Computed values

Q: What does HSE give for the Pt-Au-Cu compound Pt$_{3}$Au$_{2}$Cu (No. 164) (uniaxially strained by -1.5% along [1-100])?
A: The calculated E$_{gap}$ is 0.00 eV.

Q: What does r²SCAN give for magnesium tantalum niobium nitride (Mg$_{4}$TaNbN$_{6}$) (No. 8) (+2.4% equibiaxial strain in (100))?
A: The calculated E$_{gap}$ is 3.22 eV.

Q: What does DSH give for Ba2AlTaO6 (Fm-3m) (at 2 GPa)?
A: The calculated E$_{gap}$ is 6.42 eV.

Task: estimate the HSE result for Mg$_{2}$TiGeSe$_{6}$ (No. 146).
Answer: calculated E$_{gap}$ 0.43 eV

Q: What does r²SCAN give for the Ni-Au compound NiAu$_{5}$ (No. 65)?
A: The calculated E$_{gap}$ is 0.00 eV.

Q: What does HSE give for monoclinic CdGeNa2S3Se (Cm, monoclinic)?
A: The calculated E$_{gap}$ is 3.03 eV.

Task: estimate the GGA-PBEsol result for the W-Mn-Fe-Al compound WMnFeAl (No. 216) (-1% equibiaxial strain in (001)).
Answer: calculated E$_{gap}$ 0.00 eV

Task: estimate the DD-r2SCANH result for wurtzite zinc sulfide (at 6 GPa).
Answer: calculated E$_{gap}$ 4.24 eV
In the lab, ZnS (2H, P63mc) at ambient pressure shows a band gap of 3.91 eV (2 K, gap at Gamma).